Calculated properties

Y2ScIrGa3Sn2 (Amm2) | LDA | theoretical VBM–CBM gap 0.00 eV
Mg2GeSiO6 (Cc), +2.4% uniaxial strain along [001], other dimensions held | PBE0@PBE | theoretical minimum direct band gap 6.102 eV
Pd7Sn (Fm-3m) | OFR2 | density of electronic states g(E) within roughly 0.2 eV on either side of the Fermi level 1.171 states/eV per atom
WRu5 (P-62m) | PBEsol | average volume per atom 13.7 Å^3/atom
Sr2Sb2O7 (Cmcm) | MACE-MPA-0+D3(BJ) (machine-learned potential) | GH 66.03 GPa | VRH-averaged elastic modulus E 167.4 GPa | Poisson's ratio (Voigt–Reuss–Hill average) 0.268 | polycrystalline longitudinal elastic wave velocity vl 6.104 km/s | polycrystalline shear wave velocity 3.439 km/s | Debye temperature (elastic) 468.7 K
SrIr2P2 (I4/mmm) | HSE06 | density of electronic states g(E) within roughly 0.2 eV on either side of the Fermi level 0.327 states/eV per atom
CrRhF6 (P-31c) | MACE-MPA-0 (machine-learned potential) | average volume per atom 12.3 Å^3/atom
Na2TlNbO4 (I-42m), +2% biaxial strain in the (110) plane | optB86b-vdW | theoretical minimum direct band gap 3.549 eV
Y4CuZn (P4/mmm) | MACE-MPA-0 (machine-learned potential) | average volume per atom 25.9 Å^3/atom
PbSnS2 (Amm2), +2% biaxial strain in the (001) plane | r2SCAN+rVV10 | mh* (harmonic average over directions) 0.229 m₀ | energy difference ΔE with respect to the unstrained lattice 7.691 meV atom⁻¹ | average in-plane stress (tensile positive) 2.397 GPa
LuRhH6 (R-3m) | PBEsol | mh* (harmonic average over directions) 0.197 m₀ | GH 50.48 GPa | VRH-averaged elastic modulus E 127.5 GPa | single-crystal elastic constant C11 180.0 GPa | single-crystal elastic constant C12 49.59 GPa
Sr2ZrTiN4 (P4mm) | PBEsol | GH 50.10 GPa | VRH-averaged elastic modulus E 132.3 GPa | single-crystal elastic constant C11 173.0 GPa | single-crystal elastic constant C12 137.7 GPa | single-crystal elastic constant C13 78.42 GPa